r²SCAN+SOC predicts that Ba2Zn3In4Sn in P-4m2 has a formation energy of -0.42 eV per atom.
DFT-r2SCAN predicts that Ag2Au3Sn in #5 (remark: doubtful: two programs disagree under PBEsol) has an extinction coefficient at 589 nm of 4.319 and a refractive index at 193 nm of 1.297.
DFT-r2SCAN gives AlC2Hf4Te in #187 a density of states within about 0.4 eV of the Fermi level of 0.250 states/eV per atom.
PET-MAD-S 1.6 (machine-learned potential) gives Cd4Se5TeZn2 in #8 a bulk modulus of 49 GPa.
rSCAN predicts that the (001) HgKSe surface in #12 (7.2 Å film) has an ionization energy of 3.54 eV.
PET-MAD-S 1.6 (machine-learned potential) predicts that AlAuS2 in #15 (remark: without LO-TO splitting) has a highest zone-center phonon of 462 cm⁻¹.
DFT-r2SCAN gives calcium peroxide in #71 a volume of 12.7 Å³ per atom.
SOGGA gives the (001) O4WZn2 surface in #15 (10.8 Å film) (remark: doubtful: it includes the strain energy of another functional's geometry) a surface energy of 0.88 J/m².
DFT-HSE06 gives the (11-20) surface of Ce2N2Se in P-3m1 (5.8 Å film) an ionization energy of 4.64 eV.
DFT (LDA) predicts that Mg5Y in P4/mmm (remark: doubtful) has a density of states within about 0.2 eV of the Fermi level of 0.557 states/eV per atom.
vdW-DF2 gives Mg2Sc2Cu in I4/mmm (remark: doubtful: the average over energy may be far from the value at the Fermi level itself, and can even change the other way) a density of states within about 0.4 eV of the Fermi level of 0.959 states/eV per atom.
DFT-r2SCAN predicts that Al replacing Zn (Al_Zn) (site 1 of 4) in HgMgTe6Zn4 in #8 (25% Al) has a lattice constant a of 16.59 Å, a lattice constant b of 4.471 Å, a lattice constant c of 10.48 Å, a mean distance from the doped site to its 4 nearest neighbours of 2.659 Å and a change in volume per atom of 2.599 %.
OFR2 predicts that Sn substituting for Ga in HfPtGa in P-62c (1 in 12) has a density of states within about 0.4 eV of the Fermi level of 0.310 states/eV per atom.
DFT-r2SCAN predicts that Bi3Pd2Sb3Zr4 in #42 has a mean distance from Bi to its 5 nearest neighbours of 2.936 Å.
DFT-r2SCAN gives Sr replacing Ta (Sr_Ta) in M-yttrium tantalate (1 in 4) a lattice constant a of 7.360 Å, a lattice constant b of 11.11 Å, a lattice constant c of 5.295 Å, a mean distance from the doped site to its 4 nearest neighbours of 2.418 Å and a change in volume per atom of 4.994 %.
WC gives a neutral C vacancy (site 1 of 2) in Hf5C3Sn2 in P-1 (30-atom cell, from the pure elements) (remark: doubtful: it includes the strain energy of another functional's geometry) a formation energy of 3.51 eV.